Relaxed structures from a DFT study of As on N's site next to Fe on Ga's site in GaN (P63mc)

They can include metastable forms and reference structures, such as a clean host or a free molecule. Learned potentials proposed many of the starting structures, and made any amorphous part.

A periodic cell (AsFeGa149N149, charge +1, net moment 4 μB), relaxed in r2SCAN:
300
Lattice="15.919 0 0 -7.9595 13.7863 0 0 0 15.5531" pbc="T T T"
Ga -0.001 1.826 0.001
Ga 3.18 1.837 0.004
Ga 6.367 1.846 -0.001
Ga 9.55 1.846 -0.001
Ga 12.737 1.837 0.004
Ga -1.62 4.529 0.007
Ga 1.619 4.529 0.007
Ga 4.781 4.592 -0.001
Ga 7.959 4.596 0
Ga 11.136 4.592 -0.001
Ga -3.194 7.347 0.007
Ga 3.193 7.347 0.007
Ga 6.373 7.349 -0.001
Ga 9.545 7.349 -0.001
Ga -4.848 10.119 0.007
Ga 4.847 10.119 0.007
Ga 7.959 10.113 0.004
Ga -6.379 12.874 0.001
Ga -3.229 12.925 0.007
Ga -0.001 12.879 0.007
Ga 3.227 12.925 0.007
Ga 6.378 12.874 0.001
Ga -0.001 7.059 0.062
Ga -1.847 10.257 0.062
Ga 1.845 10.257 0.062
N -0.001 1.835 1.954
N 3.181 1.837 1.955
N 6.366 1.839 1.953
N 9.552 1.839 1.953
N 12.737 1.837 1.955
N -1.595 4.585 1.959
N 1.594 4.585 1.959
N 4.775 4.594 1.953
N 7.959 4.596 1.953
N 11.143 4.594 1.953
N -0.001 7.321 1.976
N -3.184 7.353 1.958
N 3.183 7.353 1.958
N 6.368 7.354 1.953
N 9.549 7.354 1.953
N -4.787 10.113 1.959
N -1.62 10.126 1.976
N 1.619 10.126 1.976
N 4.786 10.113 1.959
N 7.959 10.113 1.955
N -6.371 12.869 1.954
N -3.193 12.875 1.959
N -0.001 12.867 1.958
N 3.191 12.875 1.959
N 6.37 12.869 1.954
Ga 1.59 0.919 2.596
Ga 4.773 0.928 2.6
Ga 7.959 0.928 2.592
Ga 11.144 0.928 2.6
Ga 14.327 0.919 2.596
Ga -0.001 3.668 2.598
Ga 3.189 3.671 2.6
Ga 6.369 3.677 2.593
Ga 9.549 3.677 2.593
Ga 12.728 3.671 2.6
Ga -1.612 6.416 2.613
Ga 1.61 6.416 2.613
Ga 4.782 6.43 2.592
Ga 7.959 6.432 2.593
Ga 11.135 6.43 2.592
Ga -3.209 9.183 2.613
Ga -0.001 9.191 2.563
Ga 3.208 9.183 2.613
Ga 6.375 9.188 2.6
Ga 9.543 9.188 2.6
Ga 7.959 11.949 2.596
Ga -4.784 11.952 2.598
Ga -1.598 11.973 2.613
Ga 1.597 11.973 2.613
Ga 4.782 11.952 2.598
N 1.591 0.919 4.547
N 4.775 0.922 4.549
N 7.959 0.922 4.544
N 11.142 0.922 4.549
N 14.326 0.919 4.547
N -0.001 3.675 4.548
N 3.185 3.676 4.549
N 6.368 3.677 4.545
N 9.55 3.677 4.545
N 12.732 3.676 4.549
N 4.778 6.432 4.544
N 7.959 6.433 4.545
N 11.14 6.432 4.544
N -0.001 9.191 4.523
N 6.369 9.189 4.549
N 9.549 9.189 4.549
N -4.778 11.949 4.548
N 4.777 11.949 4.548
N 7.959 11.948 4.547
N -1.596 6.431 4.557
N 1.595 6.431 4.557
N -3.189 9.19 4.557
N 3.187 9.19 4.557
N -1.593 11.953 4.557
N 1.592 11.953 4.557
Ga -0.001 1.836 5.187
Ga 3.182 1.838 5.187
Ga 6.367 1.841 5.186
Ga 9.55 1.841 5.186
Ga 12.735 1.838 5.187
Ga -1.594 4.588 5.187
Ga 1.592 4.588 5.187
Ga 4.778 4.595 5.186
Ga 7.959 4.596 5.185
Ga 11.14 4.595 5.186
Ga -3.192 7.348 5.187
Ga 3.191 7.348 5.187
Ga -0.001 7.354 5.181
Ga 6.369 7.351 5.186
Ga 9.549 7.351 5.186
Ga -4.784 10.113 5.187
Ga -1.592 10.109 5.181
Ga 1.59 10.109 5.181
Ga 4.782 10.113 5.187
Ga 7.959 10.111 5.187
Ga -6.371 12.869 5.187
Ga -3.191 12.872 5.187
Ga -0.001 12.876 5.187
Ga 3.19 12.872 5.187
Ga 6.369 12.869 5.187
N -0.001 1.837 7.137
N 3.182 1.838 7.138
N 6.367 1.839 7.138
N 9.55 1.839 7.138
N 12.735 1.838 7.138
N -1.593 4.591 7.137
N 1.591 4.591 7.137
N 4.776 4.595 7.138
N 7.959 4.596 7.137
N 11.142 4.595 7.138
N -3.189 7.35 7.136
N -0.001 7.354 7.142
N 3.188 7.35 7.136
N 6.367 7.352 7.138
N 9.55 7.352 7.138
N -4.781 10.112 7.137
N -1.591 10.109 7.142
N 1.59 10.109 7.142
N 4.779 10.112 7.137
N 7.959 10.111 7.138
N -6.369 12.868 7.137
N -3.188 12.87 7.137
N -0.001 12.873 7.136
N 3.187 12.87 7.137
N 6.368 12.868 7.137
Ga 1.591 0.919 7.776
Ga 4.775 0.923 7.775
Ga 7.959 0.925 7.778
Ga 11.143 0.923 7.775
Ga 14.327 0.919 7.776
Ga -0.001 3.673 7.775
Ga 3.186 3.674 7.775
Ga 6.368 3.677 7.776
Ga 9.55 3.677 7.776
Ga 12.731 3.674 7.775
Ga -1.601 6.427 7.761
Ga 1.6 6.427 7.761
Ga 4.78 6.431 7.778
Ga 7.959 6.432 7.776
Ga 11.138 6.431 7.778
Ga -3.195 9.187 7.761
Ga -0.001 9.191 7.773
Ga 3.193 9.187 7.761
Ga 6.37 9.189 7.775
Ga 9.547 9.189 7.775
Ga 7.959 11.949 7.776
Ga -4.78 11.95 7.775
Ga -1.595 11.959 7.761
Ga 1.593 11.959 7.761
Ga 4.778 11.95 7.775
N 1.591 0.919 9.727
N 4.775 0.924 9.727
N 7.959 0.921 9.731
N 11.142 0.924 9.727
N 14.327 0.919 9.727
N -0.001 3.675 9.727
N 3.187 3.675 9.727
N 6.368 3.677 9.729
N 9.55 3.677 9.729
N 12.731 3.675 9.727
N -1.607 6.422 9.716
N 1.605 6.422 9.716
N 4.777 6.433 9.731
N 7.959 6.433 9.729
N 11.141 6.433 9.731
N -3.201 9.184 9.716
N 3.2 9.184 9.716
N 6.371 9.189 9.727
N 9.547 9.189 9.727
N -4.778 11.949 9.727
N 4.776 11.949 9.727
N 7.959 11.949 9.727
N -1.595 11.966 9.716
N 1.594 11.966 9.716
N -0.001 9.191 9.765
Ga -0.001 7.3 10.307
Ga -1.638 10.136 10.307
Ga 1.637 10.136 10.307
Ga -0.001 1.835 10.366
Ga 3.182 1.838 10.364
Ga 6.367 1.841 10.368
Ga 9.551 1.841 10.367
Ga 12.736 1.838 10.364
Ga -1.597 4.582 10.364
Ga 1.595 4.582 10.364
Ga 4.777 4.594 10.368
Ga 7.959 4.596 10.367
Ga 11.14 4.594 10.368
Ga -3.191 7.349 10.367
Ga 3.189 7.349 10.367
Ga 6.37 7.352 10.368
Ga 9.548 7.352 10.367
Ga -4.79 10.113 10.364
Ga 4.789 10.113 10.364
Ga 7.959 10.112 10.364
Ga -6.371 12.869 10.366
Ga -3.194 12.878 10.364
Ga -0.001 12.874 10.367
Ga 3.193 12.878 10.364
Ga 6.37 12.869 10.366
N -0.001 1.835 12.319
N 3.18 1.837 12.315
N 6.367 1.839 12.321
N 9.55 1.839 12.321
N 12.737 1.837 12.315
N -1.597 4.58 12.316
N 1.595 4.58 12.316
N 4.776 4.595 12.321
N 7.959 4.596 12.32
N 11.142 4.595 12.321
N -0.001 7.285 12.278
N -3.182 7.354 12.325
N 3.181 7.354 12.325
N 6.367 7.352 12.321
N 9.55 7.352 12.321
N -4.792 10.114 12.316
N -1.652 10.144 12.278
N 1.65 10.144 12.278
N 4.79 10.114 12.316
N 7.959 10.113 12.315
N -6.371 12.869 12.319
N -3.196 12.878 12.316
N -0.001 12.865 12.325
N 3.194 12.878 12.316
N 6.37 12.869 12.319
Fe -0.001 9.191 12.472
Ga 1.59 0.919 12.958
Ga 4.771 0.929 12.956
Ga 7.959 0.926 12.962
Ga 11.147 0.929 12.956
Ga 14.327 0.919 12.958
Ga -0.001 3.668 12.958
Ga 3.19 3.668 12.956
Ga 6.369 3.678 12.96
Ga 9.548 3.678 12.96
Ga 12.728 3.668 12.956
Ga -1.609 6.409 12.96
Ga 1.607 6.409 12.96
Ga 4.781 6.43 12.962
Ga 7.959 6.431 12.96
Ga 11.137 6.43 12.962
Ga -3.214 9.19 12.96
Ga 3.213 9.19 12.96
Ga 6.378 9.19 12.956
Ga 9.54 9.19 12.956
Ga 7.959 11.949 12.958
Ga -4.784 11.952 12.958
Ga -1.606 11.975 12.96
Ga 1.605 11.975 12.96
Ga 4.782 11.952 12.958
As -0.001 9.191 14.717
N 1.591 0.919 14.912
N 4.768 0.947 14.908
N 7.959 0.925 14.915
N 11.15 0.947 14.908
N 14.326 0.919 14.912
N -0.001 3.662 14.915
N 3.204 3.656 14.908
N 6.371 3.679 14.912
N 9.547 3.679 14.912
N 12.714 3.656 14.908
N -1.64 6.35 14.913
N 1.638 6.35 14.913
N 4.78 6.431 14.915
N 7.959 6.429 14.912
N 11.138 6.431 14.915
N -3.281 9.192 14.913
N 3.28 9.192 14.913
N 6.395 9.183 14.908
N 9.523 9.183 14.908
N 7.959 11.948 14.912
N -4.789 11.956 14.915
N -1.642 12.031 14.913
N 1.641 12.031 14.913
N 4.788 11.956 14.915

A periodic cell (AsFeGa149N149, net moment 5 μB), relaxed in r2SCAN:
300
Lattice="15.919 0 0 -7.9595 13.7863 0 0 0 15.5531" pbc="T T T"
Ga -0.001 1.828 0
Ga 3.18 1.837 0.002
Ga 12.736 1.837 0.002
Ga -1.618 4.538 0.004
Ga 1.616 4.538 0.004
Ga 7.958 4.596 -0.001
Ga -3.184 7.353 0.001
Ga 3.181 7.353 0.001
Ga -4.84 10.117 0.004
Ga 4.837 10.117 0.004
Ga 7.958 10.113 0.002
Ga -6.378 12.873 0
Ga -3.223 12.918 0.004
Ga -0.001 12.866 0.001
Ga 3.22 12.918 0.004
Ga 6.375 12.873 0
Ga -0.001 7.094 0.086
Ga -1.817 10.24 0.086
Ga 1.815 10.24 0.086
N -0.001 1.834 1.953
N 3.18 1.837 1.955
N 6.365 1.84 1.952
N 9.551 1.84 1.952
N 12.736 1.837 1.955
N -1.598 4.581 1.958
N 1.595 4.581 1.958
N 4.775 4.594 1.952
N 7.958 4.596 1.953
N 11.141 4.594 1.952
N -0.001 7.302 2.013
N -3.185 7.353 1.958
N 3.182 7.353 1.958
N 6.368 7.353 1.952
N 9.548 7.353 1.952
N -4.792 10.113 1.958
N -1.637 10.136 2.013
N 1.634 10.136 2.013
N 4.789 10.113 1.958
N 7.958 10.113 1.955
N -6.373 12.87 1.953
N -3.195 12.879 1.958
N -0.001 12.867 1.958
N 3.192 12.879 1.958
N 6.37 12.87 1.953
Ga -0.001 9.191 2.547
Ga 1.59 0.919 2.595
Ga 4.772 0.927 2.597
Ga 7.958 0.925 2.588
Ga 11.144 0.927 2.597
Ga 14.327 0.919 2.595
Ga -0.001 3.67 2.595
Ga 3.188 3.671 2.597
Ga 6.367 3.677 2.592
Ga 9.549 3.677 2.592
Ga 12.728 3.671 2.597
Ga -1.612 6.414 2.619
Ga 1.61 6.414 2.619
Ga 4.779 6.431 2.588
Ga 7.958 6.432 2.592
Ga 11.137 6.431 2.588
Ga -3.212 9.185 2.619
Ga 3.209 9.185 2.619
Ga 6.374 9.189 2.597
Ga 9.542 9.189 2.597
Ga 7.958 11.949 2.595
Ga -4.783 11.952 2.595
Ga -1.601 11.975 2.619
Ga 1.598 11.975 2.619
Ga 4.78 11.952 2.595
N 1.591 0.919 4.547
N 4.774 0.924 4.548
N 7.958 0.926 4.541
N 11.142 0.924 4.548
N 14.326 0.919 4.547
N -0.001 3.673 4.546
N 3.186 3.674 4.548
N 6.367 3.677 4.545
N 9.549 3.677 4.545
N 12.73 3.674 4.548
N 4.78 6.431 4.541
N 7.958 6.433 4.545
N 11.136 6.431 4.541
N -0.001 9.191 4.52
N 6.37 9.189 4.548
N 9.546 9.189 4.548
N -4.78 11.95 4.546
N 4.777 11.95 4.546
N 7.958 11.948 4.547
N -1.602 6.426 4.562
N 1.599 6.426 4.562
N -3.196 9.187 4.562
N 3.193 9.187 4.562
N -1.595 11.96 4.562
N 1.592 11.96 4.562
Ga -0.001 1.836 5.186
Ga 3.182 1.838 5.187
Ga 6.367 1.841 5.185
Ga 9.549 1.841 5.185
Ga 12.734 1.838 5.187
Ga -1.595 4.586 5.187
Ga 1.592 4.586 5.187
Ga 4.777 4.595 5.185
Ga 7.958 4.596 5.184
Ga 11.139 4.595 5.185
Ga -3.196 7.347 5.187
Ga 3.193 7.347 5.187
Ga -0.001 7.355 5.171
Ga 6.368 7.351 5.185
Ga 9.548 7.351 5.185
Ga -4.786 10.114 5.187
Ga -1.592 10.109 5.171
Ga 1.589 10.109 5.171
Ga 4.783 10.114 5.187
Ga 7.958 10.111 5.187
Ga -6.371 12.869 5.186
Ga -3.193 12.873 5.187
Ga -0.001 12.879 5.187
Ga 3.19 12.873 5.187
Ga 6.368 12.869 5.186
N -0.001 1.836 7.138
N 3.182 1.838 7.138
N 6.366 1.84 7.137
N 9.55 1.84 7.137
N 12.735 1.838 7.138
N -1.594 4.587 7.135
N 1.591 4.587 7.135
N 4.776 4.595 7.137
N 7.958 4.596 7.137
N 11.141 4.595 7.137
N -3.194 7.348 7.131
N 3.191 7.348 7.131
N -0.001 7.35 7.129
N 6.367 7.352 7.137
N 9.549 7.352 7.137
N -4.785 10.114 7.135
N -1.595 10.111 7.129
N 1.593 10.111 7.129
N 4.782 10.114 7.135
N 7.958 10.111 7.138
N -6.371 12.868 7.138
N -3.193 12.872 7.135
N -0.001 12.877 7.131
N 3.19 12.872 7.135
N 6.368 12.868 7.138
Ga 1.59 0.919 7.777
Ga 4.774 0.922 7.777
Ga 7.958 0.924 7.78
Ga 11.142 0.922 7.777
Ga 14.326 0.919 7.777
Ga -0.001 3.673 7.777
Ga 3.185 3.675 7.777
Ga 6.367 3.677 7.777
Ga 9.549 3.677 7.777
Ga 12.732 3.675 7.777
Ga -1.602 6.427 7.754
Ga 1.599 6.427 7.754
Ga 4.778 6.431 7.78
Ga 7.958 6.433 7.777
Ga 11.138 6.431 7.78
Ga -3.195 9.187 7.754
Ga -0.001 9.191 7.759
Ga 3.192 9.187 7.754
Ga 6.369 9.19 7.777
Ga 9.547 9.19 7.777
Ga -4.78 11.95 7.777
Ga 4.777 11.95 7.777
Ga 7.958 11.949 7.777
Ga -1.595 11.959 7.754
Ga 1.592 11.959 7.754
N 1.59 0.919 9.728
N 4.774 0.924 9.727
N 7.958 0.922 9.731
N 11.142 0.924 9.727
N 14.326 0.919 9.728
N -0.001 3.675 9.728
N 3.186 3.674 9.727
N 6.367 3.677 9.73
N 9.549 3.677 9.729
N 12.73 3.674 9.727
N -1.612 6.42 9.7
N 1.61 6.42 9.7
N 4.777 6.432 9.731
N 7.958 6.433 9.729
N 11.139 6.432 9.731
N -3.207 9.182 9.7
N -0.001 9.191 9.725
N 3.204 9.182 9.7
N 6.37 9.189 9.727
N 9.546 9.189 9.727
N -4.778 11.949 9.728
N 4.775 11.949 9.728
N 7.958 11.949 9.728
N -1.596 11.972 9.7
N 1.593 11.972 9.7
Ga -0.001 7.304 10.295
Ga -1.636 10.135 10.295
Ga 1.633 10.135 10.295
Ga -0.001 1.837 10.368
Ga 3.182 1.838 10.366
Ga 6.366 1.84 10.369
Ga 9.55 1.84 10.369
Ga 12.734 1.838 10.366
Ga -1.597 4.589 10.365
Ga 1.594 4.589 10.365
Ga 4.776 4.595 10.369
Ga 7.958 4.596 10.368
Ga 11.141 4.595 10.369
Ga -3.186 7.352 10.364
Ga 3.183 7.352 10.364
Ga 6.368 7.352 10.369
Ga 9.549 7.352 10.369
Ga -4.785 10.11 10.365
Ga 4.782 10.11 10.365
Ga 7.958 10.111 10.366
Ga -6.37 12.868 10.368
Ga -3.189 12.874 10.365
Ga -0.001 12.868 10.364
Ga 3.186 12.874 10.365
Ga 6.367 12.868 10.368
N -0.001 7.255 12.228
N -1.678 10.159 12.228
N 1.676 10.159 12.228
N -0.001 1.835 12.32
N 3.18 1.837 12.316
N 6.367 1.839 12.322
N 9.549 1.839 12.322
N 12.736 1.837 12.316
N -1.6 4.58 12.316
N 1.597 4.58 12.316
N 4.776 4.596 12.322
N 7.958 4.596 12.32
N 11.141 4.596 12.322
N -3.18 7.356 12.322
N 3.177 7.356 12.322
N 6.366 7.351 12.322
N 9.55 7.351 12.322
N -4.794 10.112 12.316
N 4.791 10.112 12.316
N 7.958 10.113 12.316
N -6.372 12.869 12.32
N -3.196 12.881 12.316
N -0.001 12.862 12.322
N 3.193 12.881 12.316
N 6.369 12.869 12.32
Fe -0.001 9.191 12.489
Ga 1.59 0.919 12.958
Ga 4.771 0.926 12.957
Ga 7.958 0.917 12.961
Ga 11.145 0.926 12.957
Ga 14.326 0.919 12.958
Ga -0.001 3.673 12.957
Ga 3.187 3.67 12.957
Ga 6.368 3.677 12.96
Ga 9.549 3.677 12.96
Ga 12.73 3.671 12.957
Ga -1.591 6.421 12.956
Ga 1.588 6.421 12.956
Ga 4.772 6.435 12.961
Ga 7.958 6.432 12.96
Ga 11.144 6.435 12.961
Ga -3.195 9.2 12.956
Ga 3.193 9.2 12.956
Ga 6.374 9.19 12.957
Ga 9.543 9.19 12.957
Ga 7.958 11.948 12.958
Ga -4.78 11.95 12.957
Ga -1.606 11.953 12.956
Ga 1.603 11.953 12.956
Ga 4.778 11.95 12.957
As -0.001 9.191 14.775
N 1.59 0.919 14.912
N 4.766 0.947 14.909
N 7.958 0.922 14.915
N 11.15 0.947 14.909
N 14.326 0.919 14.912
N -0.001 3.661 14.915
N 3.202 3.656 14.909
N 6.37 3.679 14.913
N 9.547 3.679 14.913
N 12.714 3.656 14.909
N -1.634 6.351 14.914
N 1.631 6.351 14.914
N 4.777 6.433 14.915
N 7.958 6.43 14.913
N 11.14 6.433 14.915
N -3.277 9.197 14.914
N 3.275 9.197 14.914
N 6.394 9.184 14.909
N 9.522 9.184 14.909
N 7.958 11.949 14.912
N -4.791 11.956 14.915
N -1.645 12.025 14.914
N 1.642 12.025 14.914
N 4.788 11.956 14.915
Ga 6.367 1.843 15.55
Ga 9.549 1.843 15.55
Ga 4.778 4.594 15.55
Ga 11.138 4.594 15.55
Ga 6.369 7.35 15.55
Ga 9.547 7.35 15.55

A periodic cell (AsFeGa149N149, charge -1, net moment 4 μB), relaxed in r2SCAN:
300
Lattice="15.919 0 0 -7.9595 13.7863 0 0 0 15.5531" pbc="T T T"
Ga 3.181 1.837 0.002
Ga 12.737 1.837 0.002
Ga -1.616 4.544 0
Ga 1.615 4.544 0
Ga -4.833 10.115 0.002
Ga 4.832 10.115 0.002
Ga 7.959 10.112 0.002
Ga -3.218 12.913 0.001
Ga 3.217 12.913 0
Ga -0.001 7.13 0.072
Ga -1.782 10.221 0.076
Ga 1.78 10.222 0.076
N -0.001 1.833 1.953
N 3.18 1.836 1.956
N 6.366 1.84 1.952
N 9.552 1.84 1.952
N 12.737 1.836 1.956
N -1.598 4.579 1.959
N 1.596 4.579 1.959
N 4.776 4.592 1.952
N 7.959 4.595 1.953
N 11.141 4.592 1.952
N -0.001 7.299 2.015
N -3.186 7.352 1.958
N 3.184 7.352 1.958
N 6.37 7.353 1.952
N 9.548 7.353 1.952
N -4.794 10.114 1.96
N -1.639 10.136 2.015
N 1.638 10.136 2.016
N 4.792 10.114 1.96
N 7.959 10.113 1.957
N -6.373 12.87 1.954
N -3.196 12.879 1.958
N -0.001 12.867 1.956
N 3.195 12.879 1.958
N 6.371 12.87 1.954
Ga -0.001 9.19 2.532
Ga 1.59 0.919 2.594
Ga 4.773 0.926 2.596
Ga 7.959 0.921 2.585
Ga 11.145 0.926 2.596
Ga 14.328 0.919 2.594
Ga -0.001 3.671 2.593
Ga 3.188 3.671 2.596
Ga 6.368 3.676 2.591
Ga 9.55 3.676 2.591
Ga 12.73 3.671 2.596
Ga -1.609 6.414 2.613
Ga 1.607 6.414 2.613
Ga 4.778 6.431 2.586
Ga 7.959 6.432 2.591
Ga 11.14 6.431 2.586
Ga -3.21 9.185 2.613
Ga 3.208 9.185 2.613
Ga 6.375 9.189 2.596
Ga 9.543 9.189 2.596
Ga 7.959 11.949 2.594
Ga -4.782 11.951 2.593
Ga -1.601 11.971 2.613
Ga 1.599 11.971 2.613
Ga 4.781 11.951 2.593
N 1.591 0.919 4.547
N 4.775 0.924 4.547
N 7.959 0.926 4.539
N 11.143 0.924 4.547
N 14.327 0.919 4.547
N -0.001 3.672 4.545
N 3.187 3.674 4.547
N 6.368 3.677 4.545
N 9.55 3.677 4.545
N 12.731 3.674 4.547
N 4.782 6.429 4.54
N 7.959 6.432 4.545
N 11.136 6.429 4.54
N -0.001 9.191 4.513
N 6.372 9.188 4.547
N 9.546 9.188 4.547
N 7.959 11.948 4.548
N -4.78 11.95 4.545
N 4.779 11.95 4.545
N -1.603 6.425 4.559
N 1.601 6.425 4.559
N -3.197 9.186 4.559
N 3.196 9.186 4.559
N -1.595 11.961 4.559
N 1.594 11.961 4.559
Ga -0.001 1.837 5.187
Ga 3.183 1.838 5.188
Ga 6.368 1.84 5.185
Ga 9.55 1.84 5.185
Ga 12.735 1.838 5.188
Ga -1.594 4.588 5.186
Ga 1.592 4.588 5.186
Ga 4.777 4.595 5.185
Ga 7.959 4.595 5.185
Ga 11.14 4.595 5.185
Ga -3.194 7.346 5.183
Ga 3.193 7.346 5.183
Ga -0.001 7.356 5.165
Ga 6.368 7.35 5.185
Ga 9.549 7.35 5.185
Ga -4.785 10.113 5.185
Ga -1.59 10.108 5.165
Ga 1.589 10.108 5.165
Ga 4.783 10.113 5.185
Ga 7.959 10.11 5.188
Ga -6.37 12.868 5.187
Ga -3.191 12.872 5.186
Ga -0.001 12.878 5.183
Ga 3.19 12.872 5.186
Ga 6.368 12.868 5.187
N -0.001 1.837 7.138
N 3.182 1.838 7.138
N 6.367 1.839 7.137
N 9.551 1.839 7.137
N 12.735 1.838 7.138
N -1.593 4.586 7.132
N 1.592 4.586 7.132
N 4.777 4.595 7.137
N 7.959 4.595 7.137
N 11.141 4.595 7.137
N -3.194 7.347 7.125
N 3.193 7.347 7.125
N -0.001 7.35 7.12
N 6.368 7.352 7.137
N 9.549 7.352 7.137
N -4.787 10.115 7.131
N -1.596 10.111 7.12
N 1.595 10.111 7.12
N 4.785 10.115 7.131
N 7.959 10.111 7.138
N -6.37 12.869 7.138
N -3.193 12.873 7.132
N -0.001 12.878 7.125
N 3.192 12.873 7.132
N 6.369 12.869 7.138
Ga 1.591 0.92 7.779
Ga 4.774 0.921 7.778
Ga 7.959 0.921 7.781
Ga 11.143 0.921 7.778
Ga 14.327 0.92 7.779
Ga -0.001 3.676 7.779
Ga 3.184 3.676 7.779
Ga 6.367 3.676 7.779
Ga 9.551 3.676 7.779
Ga 12.734 3.676 7.779
Ga -1.599 6.43 7.754
Ga 1.598 6.43 7.754
Ga 4.777 6.432 7.781
Ga 7.959 6.433 7.779
Ga 11.141 6.432 7.781
Ga -3.194 9.186 7.75
Ga -0.001 9.191 7.76
Ga 3.193 9.186 7.75
Ga 6.369 9.19 7.778
Ga 9.549 9.19 7.778
Ga -4.778 11.949 7.779
Ga 4.777 11.949 7.779
Ga 7.959 11.949 7.779
Ga -1.594 11.957 7.751
Ga 1.592 11.957 7.751
N 1.59 0.92 9.729
N 4.774 0.924 9.727
N 7.959 0.922 9.731
N 11.144 0.924 9.727
N 14.327 0.92 9.729
N -0.001 3.678 9.728
N 3.186 3.675 9.727
N 6.368 3.676 9.73
N 9.55 3.676 9.73
N 12.731 3.675 9.727
N -1.615 6.421 9.691
N 1.613 6.421 9.691
N 4.779 6.431 9.731
N 7.959 6.432 9.73
N 11.139 6.431 9.731
N -3.213 9.178 9.688
N -0.001 9.193 9.713
N 3.211 9.178 9.688
N 6.372 9.188 9.727
N 9.545 9.188 9.727
N -4.777 11.948 9.728
N 4.776 11.948 9.728
N 7.959 11.949 9.729
N -1.596 11.975 9.69
N 1.595 11.975 9.69
Ga -0.001 7.308 10.323
Ga -1.639 10.134 10.299
Ga 1.638 10.134 10.3
Ga -0.001 1.841 10.37
Ga 3.183 1.84 10.368
Ga 6.367 1.838 10.371
Ga 9.551 1.838 10.371
Ga 12.735 1.84 10.368
Ga -1.595 4.598 10.371
Ga 1.594 4.598 10.371
Ga 4.775 4.595 10.371
Ga 7.959 4.595 10.369
Ga 11.143 4.595 10.371
Ga -3.181 7.354 10.366
Ga 3.18 7.354 10.366
Ga 6.367 7.352 10.371
Ga 9.551 7.352 10.371
Ga -4.78 10.107 10.37
Ga 4.779 10.107 10.37
Ga 7.959 10.11 10.368
Ga -6.368 12.868 10.37
Ga -3.185 12.871 10.369
Ga -0.001 12.861 10.364
Ga 3.183 12.871 10.369
Ga 6.366 12.868 10.37
N 0 7.224 12.215
N -1.749 10.188 12.205
N 1.747 10.187 12.205
N -0.001 1.836 12.321
N 3.181 1.839 12.317
N 6.369 1.839 12.323
N 9.549 1.839 12.323
N 12.737 1.839 12.317
N -1.604 4.577 12.318
N 1.603 4.577 12.318
N 4.779 4.595 12.323
N 7.959 4.594 12.321
N 11.139 4.595 12.323
N 6.369 7.349 12.323
N 9.549 7.349 12.323
N -3.182 7.354 12.322
N 3.181 7.354 12.322
N -4.808 10.111 12.318
N 4.807 10.111 12.318
N 7.959 10.112 12.317
N -6.373 12.871 12.321
N -3.201 12.892 12.317
N -0.001 12.859 12.32
N 3.199 12.891 12.317
N 6.371 12.871 12.321
Fe -0.003 9.294 12.418
Ga 1.591 0.921 12.957
Ga 4.77 0.927 12.958
Ga 7.959 0.909 12.96
Ga 11.147 0.927 12.958
Ga 14.326 0.921 12.957
Ga -0.001 3.681 12.953
Ga 3.185 3.674 12.957
Ga 6.368 3.676 12.961
Ga 9.55 3.676 12.961
Ga 12.733 3.674 12.957
Ga -1.567 6.437 12.953
Ga 1.566 6.437 12.953
Ga 4.767 6.436 12.961
Ga 7.959 6.431 12.961
Ga 11.15 6.436 12.961
Ga -3.195 9.202 12.958
Ga 3.193 9.202 12.958
Ga 6.376 9.19 12.958
Ga 9.541 9.19 12.958
Ga -4.778 11.948 12.954
Ga -1.609 11.94 12.954
Ga 1.608 11.939 12.954
Ga 4.776 11.948 12.954
Ga 7.959 11.948 12.957
As -0.001 9.189 14.708
N 1.591 0.919 14.913
N 4.766 0.946 14.911
N 7.959 0.921 14.915
N 11.152 0.946 14.911
N 14.327 0.919 14.913
N -0.001 3.66 14.914
N 3.203 3.654 14.91
N 6.371 3.677 14.914
N 9.547 3.677 14.914
N 12.715 3.654 14.91
N -1.637 6.349 14.917
N 1.635 6.349 14.917
N 4.779 6.431 14.916
N 7.959 6.429 14.914
N 11.138 6.431 14.916
N -3.279 9.196 14.92
N 3.277 9.196 14.92
N 6.396 9.184 14.911
N 9.522 9.184 14.911
N 7.959 11.948 14.913
N -4.792 11.956 14.914
N -1.646 12.026 14.914
N 1.644 12.026 14.914
N 4.79 11.956 14.914
Ga 6.368 1.84 15.548
Ga 9.55 1.84 15.548
Ga 4.778 4.595 15.549
Ga 11.14 4.595 15.549
Ga 6.369 7.35 15.549
Ga 9.549 7.35 15.549
Ga -3.178 7.354 15.549
Ga 3.177 7.354 15.549
Ga -0.001 12.858 15.546
Ga -0.001 1.83 15.551
Ga 7.959 4.595 15.551
Ga -6.376 12.872 15.551
Ga 6.375 12.872 15.551
